DFT results

Within r2SCAN meta-GGA, SrN2 [Immm] is found to have a density of 3.83 g/cc and a crystal binding energy relative to isolated atoms of 4.36 eV/atom.
Ni2Cr2Se5 [No. 143] was studied in r2SCAN+rVV10, where its density equals 6.26 g/cc, its E_compound − E_competing phases equals 14 meV/atom, its crystal binding energy relative to isolated atoms equals 4.03 eV/atom and its N(EF) equals 0.17 per eV per atom.
Co2Pt3 [P-3m1] was studied in r2SCAN meta-GGA, where its density equals 16.82 g/cc, its E_compound − E_competing phases equals 73 meV/atom, its crystal binding energy relative to isolated atoms equals 5.37 eV/atom and its N(EF) equals 0.87 per eV per atom.
Ti8Cu3Te [No. 12] was studied in HSE06+D3, where its density equals 6.43 g/cc and its E_compound − E_competing phases equals 40 meV/atom.
Within r2SCAN+rVV10, Y3RuSb4 [No. 164] is found to have a density of 6.69 g/cc, an E_compound − E_competing phases of 85 meV/atom, a crystal binding energy relative to isolated atoms of 4.89 eV/atom and a N(EF) of 0.26 per eV per atom.
Within r2SCAN meta-GGA, W5Si [No. 123] is found to have a density of 17.15 g/cc, a crystal binding energy relative to isolated atoms of 7.33 eV/atom and a N(EF) of 0.709 per eV per atom.
Rb12GaGe4NbS18 [Cm] was studied in r2SCAN+rVV10, where its density equals 3.13 g/cc, its E_compound − E_competing phases equals 40 meV/atom and its crystal binding energy relative to isolated atoms equals 3.72 eV/atom.
Within r2SCAN meta-GGA, TiIr2O6 [No. 113] is found to have a density of 9.20 g/cc, an E_compound − E_competing phases of 47 meV/atom, a crystal binding energy relative to isolated atoms of 5.69 eV/atom and a N(EF) of 0.40 per eV per atom.
Within r2SCAN meta-GGA, Hf2Mo2N [No. 123] is found to have a density of 12.31 g/cc, an E_compound − E_competing phases of 44 meV/atom, a crystal binding energy relative to isolated atoms of 6.58 eV/atom and a N(EF) of 0.42 per eV per atom.
Within r2SCAN+rVV10, Ca2Y3Bi3 [No. 193] is found to have a density of 6.87 g/cc, a crystal binding energy relative to isolated atoms of 4.04 eV/atom and a N(EF) of 0.474 per eV per atom.
NiB8 [P-1] was studied in r2SCAN meta-GGA, where its density equals 3.49 g/cc, its E_compound − E_competing phases equals 79 meV/atom, its crystal binding energy relative to isolated atoms equals 6.00 eV/atom and its N(EF) equals 0.10 per eV per atom.
Mn2OBr2 [I4/mmm] was studied in r2SCAN+U+rVV10, where its density equals 4.49 g/cc.
Within r2SCAN+rVV10, Ba2HfNbTe6 [No. 11] is found to have a density of 6.70 g/cc, an E_compound − E_competing phases of 60 meV/atom, a crystal binding energy relative to isolated atoms of 4.54 eV/atom and a N(EF) of 0.21 per eV per atom.
Ba2CuCoN2 [No. 14] was studied in r2SCAN meta-GGA, where its density equals 5.62 g/cc, its E_compound − E_competing phases equals 6 meV/atom and its crystal binding energy relative to isolated atoms equals 4.23 eV/atom.
LuIrO4 [Pnnm] was studied in r2SCAN meta-GGA, where its density equals 9.19 g/cc, its E_compound − E_competing phases equals 32 meV/atom and its crystal binding energy relative to isolated atoms equals 5.87 eV/atom.
Within r2SCAN meta-GGA, Rb4Ba6Ni5Ir5O30 [No. 164] is found to have a density of 7.11 g/cc, an E_compound − E_competing phases of 24 meV/atom and a crystal binding energy relative to isolated atoms of 4.80 eV/atom.